[LAK on r²SCAN geometries] amorphous In-Ga-Zn oxide (In:Ga:Zn = 1:3:6), O atom (bonded to 1 In, 1 Ga and 1 Zn; 3.08 Å from the defect) at interstitial H (charge +1; as a hydroxyl; nearest metals Ga at 2.4 Å, In at 2.6 Å, In at 2.6 Å, Zn at 2.7 Å and Zn at 2.9 Å) (remark: such values missed their lab check; a learned potential made the glass): quadrupole coupling C_Q of ¹⁷O = 4.71 MHz
[transition-state theory on optB88-vdW//r²SCAN+rVV10] OH-terminated amorphous HfO2 (6.7 OH nm⁻²), (cyclopentadienyl)tris(dimethylamido)hafnium adsorbed on a full inhibitor layer of hexafluoroacetylacetone (enol) (bound by Hhfac + OH* → C5HO2F6* + H2O; 2.5 per nm²), less one molecule per cell,, A = 1.19 nm² per cell (remark: not checked against measurements; one patch of a glass that a learned potential made; the reference layer relaxed to a lower form; with estimated vibrations): Arrhenius activation energy of molecular desorption (250 °C) = 1.21 eV, log10 of the rate constant of molecular desorption in s⁻¹ (150 °C) = 4.7, log10 of the rate constant of molecular desorption in s⁻¹ (250 °C) = 7.5, log10 of the rate constant of molecular desorption in s⁻¹ (350 °C) = 9.3
[DLPNO-CCSD(T)/CBS//B3LYP-D4 plus ωB97M-V/SMD solvation] the aqueous cleavage of the B-O bond of B(OH)2-OB(OH)2 (a cluster model of B2O3) by acid hydrolysis with H3O⁺, 3 further explicit waters, etchant at 1 mol/L, associative path (remark: this method missed its lab check; the change with temperature is unreliable; probably too high, as the hydronium must stay beside the bond): log10 of the Eyring rate per bond in s⁻¹ (80 °C, 1 mol/L of etchant) = 0.9, log10 of the Eyring rate per bond in s⁻¹ (160 °C, 1 mol/L of etchant) = 1.3
[ωB97M-V//ωB97X-D3(BJ)] bond cleavage in gaseous SiOI⁻ yielding SiI⁻ and a neutral O atom (remark: not checked against measurements): dissociation energy at 0 K = 7.62 eV
[RPBE] S substituting for Si at the coincidence interface of Si-terminated CoSi2(111) with bcc Ta(110), 1.22 nm² of interface per solute atom, supercell with 5:8 surface cells, rotation angle 24.7°, in-plane strains in Ta of 0.5% and -1.5% (remark: the same calculation in r2SCAN missed its lab check; an idealized interface, with no sites tried inside the Ta; the conductor would break within itself first): Rice-Wang change in the work of separation per solute atom (negative if embrittling) (solute on the CoSi2 fracture surface) = -1.09 eV
[HSE06-D3(BJ)//r²SCAN+rVV10] OH-terminated amorphous Al2O3 (7.2 OH nm⁻²), inhibitor layer of methanesulfonic acid (bound by MeSO3H + OH* → CH3SO3* + H2O), A = 1.11 nm² per cell (remark: r2SCAN+rVV10 missed its lab check on layers' densities and losses; one patch of a glass that a learned potential made; the slab has a lower form): saturation coverage (until sites run out or further molecules gain over 1.0 eV less than the first) = 3.6 molecules per nm²
[HSE06 on r²SCAN+rVV10 geometries] rutile TiO2, (110) film strained 25% of the way to the lattice of SnO2, space group Imma (remark: not checked against measurements; its symmetry isn't settled): calculated band gap = 3.41 eV
[transition-state theory with Eckart tunneling on r²SCAN-D4//ωB97X-D3(BJ)] the gas-phase reaction Ru(C2H5)Cp(CO) + SiH3OH → RuH(OSiH3)(C2H5)Cp(CO), second reactant: a molecular model of a lone silanol, in its smallest model; surface modeled: silica (remark: not checked against measurements): log10 of the rate constant in cm³ molecule⁻¹ s⁻¹ (100 °C, high-pressure limit) = -23.2, log10 of the rate constant in cm³ molecule⁻¹ s⁻¹ (200 °C, high-pressure limit) = -21.6, log10 of the rate constant in cm³ molecule⁻¹ s⁻¹ (300 °C, high-pressure limit) = -20.4, log10 of the rate constant in cm³ molecule⁻¹ s⁻¹ (400 °C, high-pressure limit) = -19.6
[rev-vdW-DF2] the reaction AlH3F* → AlH3* + F* on Al-terminated RuAl(100) (remark: this method missed its lab check): activation barrier from the adsorbed reactant = 0.87 eV
[PBE0-D3(BJ) on r²SCAN+rVV10 geometries] amorphous carbon-doped silicon oxide (SiCOH) with a methyl/Si molar ratio of unity (represented by Si22C22O33H66), reaction Si-CH3 + H2 → Si-H + CH4 of one molecule with one Si-CH3 bond, attack on Si bonded to 3 O and 1 C, cleaving one 1.85 Å bond to C that carries 3 H and 1 Si, at 110°, 110° and 113° to that bond, site chosen for low product energy (remark: not checked against measurements; the glass is a bond-switching model): energy of the molecule beside the bond before it reacts (relative to the free gas and the empty glass) = 0.03 eV
[PBEsol + Boltzmann transport with a constant mean free path] TlCu4Se3 (space group P4/mmm), r2SCAN structure (remark: the same calculation in r2SCAN missed its lab check; the mean Hall coefficient's sign depends on the scattering that is assumed; so anisotropic that a polycrystal's value can lie far from the mean): ordinary weak-field Hall coefficient at 295 K (negative if electron-like) (field along a) = 2.39 ×10⁻¹⁰ m³/C, ordinary weak-field Hall coefficient at 295 K (negative if electron-like) (field along c) = 8.45 ×10⁻¹⁰ m³/C, ordinary weak-field Hall coefficient at 295 K (negative if electron-like) (averaged over directions) = 4.41 ×10⁻¹⁰ m³/C
[r²SCAN on HSE06 geometries] diamond (C), N interstitial (N_i), charge 0, spin 1/2, about C2v symmetry, nucleus: C with 1 N at 1.38 Å and 3 C at 1.49 to 1.60 Å, 2.17 Å from the atom with the most spin, mean of 2 alike: net spin on the atom (in its Voronoi cell) = 0.037 electrons